DFT results

* GaN, aluminum substituting for gallium next to silicon substituting for gallium, charge +1, Cs symmetry, local vibrational mode: the highest of 9 found about its light atoms, mainly a stretch of N-Si: r2SCAN (remark: further local modes may be missing; may lie within the host's longitudinal optical band) harmonic frequency 779 1/cm, harmonic wavenumber for ²⁸Si → ³⁰Si isotopic substitution at the Si atom of the defect 776 1/cm, harmonic vibrational frequency with one ¹⁴N atom 1.78 Å from the defect's Si replaced by ¹⁵N 765 1/cm
* (101) surface of α-cristobalite SiO2 with 4.9 Q³ silanols/nm², band of the C-C stretch of CH bonded to two C and Ru (mixed with the skeletal bend at CH bonded to two C and Ru; bend of CH bonded to two C and Ru; the lower in wavenumber of 2 such; one mode per cell) at the reacting site after the step Ru(chd)(CO)3 → Ru(chd)(CO)2* + CO (chd = 1,3-cyclohexadiene), 1.6 nm² cell: r²SCAN+rVV10 (remark: such values missed their lab check in r2SCAN+rVV10; the product may have lower forms) harmonic vibrational frequency 1011 1/cm
* amorphous InGaZnO4 surface with 6.9 OH groups per nm², band of the O-H stretch of hydrogen-bonded OH bonded to Ga (one mode per cell) at the reacting site after the step O-SnMe3* + H2O → O-SnMe2(OH)* + CH4 (earlier: SnMe4 binds at O-H and loses Me as CH4), 1.2 nm² cell: PBEsol (remark: such values missed their lab check in r2SCAN+rVV10; one small patch, and a learned potential made the glass; another conformer than in r2SCAN+rVV10; the product may have lower forms) harmonic vibrational frequency 3174 1/cm
* β-Si3N4(10-10) with 4.5 NH2 and 4.5 NH per nm², band of the antisymmetric deformation of CH3 bonded to N (12 modes per cell) at the reacting site after the step N-H* + Hf(NMe2)4 → N-Hf(NMe2)3* + HNMe2, 1.3 nm² cell: rev-vdW-DF2 (remark: such values missed their lab check in r2SCAN+rVV10; the product may have lower forms) ω_harm (intensity-weighted mean) 1435 1/cm